[HSE06 + spin-orbit coupling] As-on-Si substitution with 4 Ti and 4 Si neighbours in the film of the a-Ti₀.₅₀Si₀.₅₀-on-Si contact (site 10, sample 6): energy of segregation from the bulk = -0.57 eV, electron SBH shift = -0.028 eV
[r2SCAN (VASP, unrelaxed, k points: 2)] arsenic in place of germanium at site 7, coordinated to 8 Ti and 1 Si, inside the amorphous Ti₀.₆₂(Si,Ge)0.38 layer contacting the Si₀.₅Ge₀.₅ substrate (sample 1): energy of segregation from the bulk = -1.35 eV, electron SBH shift = 0.000 eV
[HSE06 (our DFT code, unrelaxed, k points: 2)] B for Si in plane 2 (site 1, with 4 Si as neighbours) at a contact of amorphous Ti0.50Si0.50 on Si, sample 14: energy of segregation from the bulk = -0.95 eV, electron SBH shift = 0.221 eV
[HSE06 (VASP, unrelaxed, k points: 4, spin orbit: False)] B in a void of the film (site 2, with 3 Hf and 5 Si as neighbours) at a contact of amorphous Hf0.50Si0.50 on Si, sample 3: energy of segregation from the bulk = -1.04 eV, electron SBH shift = -0.009 eV
[HSE06 (our DFT code, unrelaxed, k points: 2, spin: True)] B for Si in plane 1 (site 1, with 3 Co and 2 Si as neighbours) at a contact of amorphous Co0.50Si0.50 on Si, sample 1: energy of segregation from the bulk = -0.63 eV, electron SBH shift = 0.04 eV
[HSE06 + spin-orbit coupling] substitutional boron impurity at the a-Ti₀.₃₃(Si,Ge)0.67-on-Si₀.₅Ge₀.₅ contact (sample 2, atomic plane 1, Si site 1, first shell of 2 Ge and 2 Si): energy of segregation from the bulk = -0.06 eV, electron SBH shift = 0.224 eV
[HSE06 + spin-orbit coupling] substitutional P on Si site 3 (2 Ti, 1 Ge and 2 Si neighbors) in plane 1 of the amorphous Ti₀.₆₂(Si,Ge)0.38/Si₀.₅Ge₀.₅ interface (sample 1): energy of segregation from the bulk = -1.39 eV, electron SBH shift = -0.205 eV
[HSE06 + spin-orbit coupling] substitutional sulfur impurity at the a-Ti₀.₃₃(Si,Ge)0.67-on-Si₀.₅Ge₀.₅ contact (sample 4, atomic plane 2, Si site 1, first shell of 1 Ge and 3 Si): energy of segregation from the bulk = -1.64 eV, electron SBH shift = 0.002 eV
[r2SCAN (VASP, unrelaxed)] Sb substituting for Si in plane 1 (site 1, 4 Si neighbors) at the a-Pt₀.₅₀Si₀.₅₀/Si interface, sample 1: energy of segregation from the bulk = -0.91 eV, electron SBH shift = -0.354 eV
[HSE06 (VASP, unrelaxed)] Sb for Si in plane 4 (site 3, with 4 Si as neighbours) at a contact of amorphous Ni0.50Si0.50 on Si, sample 4: energy of segregation from the bulk = -0.78 eV, electron SBH shift = -1.203 eV
[HSE06 + spin-orbit coupling] Si/amorphous Ti₀.₅₀Si₀.₅₀ interface (sample 7) with In in place of Si at site 1 of layer 1 (neighboring atoms: 3 Ti and 3 Si): energy of segregation from the bulk = -1.25 eV, electron SBH shift = -0.051 eV
[HSE06 (VASP, unrelaxed)] wide sample 3 of the Si₀.₅Ge₀.₅/amorphous Ti₀.₅₀(Si,Ge)0.50 interface with Se in place of Si at site 3 of layer 4 (surrounded by 2 Ge and 2 Si): energy of segregation from the bulk = -1.26 eV, electron SBH shift = -0.621 eV
[r2SCAN (VASP, relaxed, cells: 2)] Al substituting for Si in plane 3 (site 1, 4 Si neighbors) at the a-Ti₀.₅₀Si₀.₅₀/Si interface, sample 11: energy of segregation from the bulk = -0.66 eV, electron SBH shift = 0.224 eV, extra volume due to the impurity atom = 1.64 Å3
[r2SCAN (VASP, relaxed, k points: 4)] Al_Ge at the a-Ti₀.₅₀(Si,Ge)0.50/Si₀.₅Ge₀.₅ interface (layer 1, site 2, neighbors: 3 Ti + 2 Ge + 1 Si, sample 10): energy of segregation from the bulk = -0.24 eV, electron SBH shift = 0.076 eV, extra volume due to the impurity atom = -5.86 Å3
[r2SCAN (VASP, relaxed, k points: 4, spin orbit: False)] Sb substituting for Si in plane 2 (site 1, 4 Si neighbors) at the a-Co₀.₅₀Si₀.₅₀/Si interface, sample 4: energy of segregation from the bulk = -0.71 eV, electron SBH shift = -0.320 eV, extra volume due to the impurity atom = 8.52 Å3
[r2SCAN (VASP, relaxed, k points: 4)] Ga for Si in plane 2 (site 3, with 2 Ti and 4 Si as neighbours) at a contact of amorphous Ti0.50Si0.50 on Si, sample 14: energy of segregation from the bulk = -1.27 eV, electron SBH shift = 0.08 eV, extra volume due to the impurity atom = 2.60 Å3